Simulation summary

[rev-vdW-DF2] RhH(PF3)4 on PF3/Rh(111) at a precoverage of 1.9 PF3/nm², simulation cell of 1.57 nm² in the surface plane: net Bader charge on the adsorbate = -0.45 e, work function change on adsorption = 0.26 eV, highest harmonic wavenumber of the adsorbate = 1231 cm-1